Computed values

N4 Sc1 Ti3 (#166), spin-orbit: if heavy | DFT (r2SCAN) | logarithmic mean energy of the phonons that couple in r2SCAN, with any correction for spin-orbit coupling: 34.4 meV | London penetration depth without defects in r2SCAN, with any correction for spin-orbit coupling: 45 nm | coherence length without defects in r2SCAN, with any correction for spin-orbit coupling: 84 nm | spread of the superconducting gap over the Fermi surface in r2SCAN, with any correction for spin-orbit coupling: 38 % | product of λ and the phonons' mean square energy in r2SCAN, with any correction for spin-orbit coupling: 1102 meV² | depairing current density without defects: 60 MA/cm²
Ga3 Zr1 (#139), spin-orbit: if heavy | DFT (r2SCAN) | logarithmic mean energy of the phonons that couple in r2SCAN, with any correction for spin-orbit coupling: 14.4 meV | product of λ and the phonons' mean square energy in r2SCAN, with any correction for spin-orbit coupling: 97 meV²
Ga3 Mg1 Y1 (#119), spin-orbit: if heavy | DFT (r2SCAN) | logarithmic mean energy of the phonons that couple in r2SCAN, with any correction for spin-orbit coupling: 12.0 meV | London penetration depth without defects in r2SCAN, with any correction for spin-orbit coupling: 52 nm | coherence length without defects in r2SCAN, with any correction for spin-orbit coupling: 131 nm | spread of the superconducting gap over the Fermi surface in r2SCAN, with any correction for spin-orbit coupling: 37 % | product of λ and the phonons' mean square energy in r2SCAN, with any correction for spin-orbit coupling: 167 meV² | thermodynamic critical field at 0 K: 37 mT
α-magnesium, spin-orbit: if heavy | DFT (r2SCAN) | logarithmic mean energy of the phonons that couple in r2SCAN, with any correction for spin-orbit coupling: 21.0 meV | product of λ and the phonons' mean square energy: 132.9 meV²
CaNi4In6 (P-6m2), spin-orbit: if heavy | DFT (r2SCAN) | logarithmic mean energy of the phonons that couple in r2SCAN, with any correction for spin-orbit coupling: 13.1 meV | product of λ and the phonons' mean square energy in r2SCAN, with any correction for spin-orbit coupling: 50 meV²
Sc2ZrN3 (P-3m1), spin-orbit: if heavy | DFT (r2SCAN) | logarithmic mean energy of the phonons that couple in r2SCAN, with any correction for spin-orbit coupling: 40.9 meV | London penetration depth without defects in r2SCAN, with any correction for spin-orbit coupling: 47 nm | coherence length without defects in r2SCAN, with any correction for spin-orbit coupling: 1407 nm | product of λ and the phonons' mean square energy in r2SCAN, with any correction for spin-orbit coupling: 856 meV²
Al2 As1 Ca3 Ge1 (#44), spin-orbit: if heavy | DFT (r2SCAN) | logarithmic mean energy of the phonons that couple in r2SCAN, with any correction for spin-orbit coupling: 12.9 meV | London penetration depth without defects in r2SCAN, with any correction for spin-orbit coupling: 103 nm | coherence length without defects in r2SCAN, with any correction for spin-orbit coupling: 42 nm | spread of the superconducting gap over the Fermi surface in r2SCAN, with any correction for spin-orbit coupling: 97 % | product of λ and the phonons' mean square energy in r2SCAN, with any correction for spin-orbit coupling: 213 meV² | depairing current density without defects: 22.7 MA/cm²
S2 Sc4 Si1 (#36), spin-orbit: if heavy | DFT (r2SCAN) | logarithmic mean energy of the phonons that couple in r2SCAN, with any correction for spin-orbit coupling: 19.6 meV | London penetration depth without defects in r2SCAN, with any correction for spin-orbit coupling: 105 nm | coherence length without defects in r2SCAN, with any correction for spin-orbit coupling: 1090 nm | product of λ and the phonons' mean square energy: 225 meV²
Al3 Cu1 Ni4 (#65), spin-orbit: if heavy | DFT (r2SCAN) | logarithmic mean energy of the phonons that couple in r2SCAN, with any correction for spin-orbit coupling: 19.5 meV | product of λ and the phonons' mean square energy in r2SCAN, with any correction for spin-orbit coupling: 137 meV² | depairing current density without defects: 0.00 MA/cm²
Al1 B2 Ti2 (#187), spin-orbit: if heavy | DFT (r2SCAN) | logarithmic mean energy of the phonons that couple in r2SCAN, with any correction for spin-orbit coupling: 33.9 meV | product of λ and the phonons' mean square energy in r2SCAN, with any correction for spin-orbit coupling: 309 meV² | depairing current density without defects: 0.00 MA/cm²
N3 Sc2 Ti1 (#164), spin-orbit: if heavy | DFT (r2SCAN) | logarithmic mean energy of the phonons that couple in r2SCAN, with any correction for spin-orbit coupling: 40.0 meV | London penetration depth without defects in r2SCAN, with any correction for spin-orbit coupling: 53 nm | coherence length without defects in r2SCAN, with any correction for spin-orbit coupling: 1667 nm | product of λ and the phonons' mean square energy in r2SCAN, with any correction for spin-orbit coupling: 822 meV² | depairing current density without defects: 2.19 MA/cm²
C1 N3 Ti8 (#65), spin-orbit: if heavy | DFT (r2SCAN) | logarithmic mean energy of the phonons that couple in r2SCAN, with any correction for spin-orbit coupling: 32.6 meV | product of λ and the phonons' mean square energy: 492 meV²
Ti3ON (C2/m), spin-orbit: if heavy | DFT (r2SCAN) | logarithmic mean energy of the phonons that couple in r2SCAN, with any correction for spin-orbit coupling: 23.4 meV | London penetration depth without defects: 76 nm | coherence length without defects in r2SCAN, with any correction for spin-orbit coupling: 53 nm | spread of the superconducting gap over the Fermi surface in r2SCAN, with any correction for spin-orbit coupling: 43 % | product of λ and the phonons' mean square energy in r2SCAN, with any correction for spin-orbit coupling: 671 meV²
Mo3Al2Si4 (C222), spin-orbit: if heavy | DFT (r2SCAN) | logarithmic mean energy of the phonons that couple in r2SCAN, with any correction for spin-orbit coupling: 29.3 meV | London penetration depth without defects in r2SCAN, with any correction for spin-orbit coupling: 96 nm | coherence length without defects in r2SCAN, with any correction for spin-orbit coupling: 567 nm | product of λ and the phonons' mean square energy in r2SCAN, with any correction for spin-orbit coupling: 420 meV²
N3 Y1 Zr2 (#164), spin-orbit: if heavy | DFT (r2SCAN) | logarithmic mean energy of the phonons that couple in r2SCAN, with any correction for spin-orbit coupling: 32.4 meV | London penetration depth without defects in r2SCAN, with any correction for spin-orbit coupling: 41 nm | coherence length without defects in r2SCAN, with any correction for spin-orbit coupling: 116 nm | spread of the superconducting gap over the Fermi surface in r2SCAN, with any correction for spin-orbit coupling: 46 % | product of λ and the phonons' mean square energy in r2SCAN, with any correction for spin-orbit coupling: 1007 meV² | thermodynamic critical field at 0 K: 54 mT
LaIn3 (Pm-3m), spin-orbit: if heavy | DFT (r2SCAN) | logarithmic mean energy of the phonons that couple in r2SCAN, with any correction for spin-orbit coupling: 9.5 meV | London penetration depth without defects in r2SCAN, with any correction for spin-orbit coupling: 42 nm | coherence length without defects in r2SCAN, with any correction for spin-orbit coupling: 505 nm | spread of the superconducting gap over the Fermi surface in r2SCAN, with any correction for spin-orbit coupling: 30 % | product of λ and the phonons' mean square energy: 70.1 meV²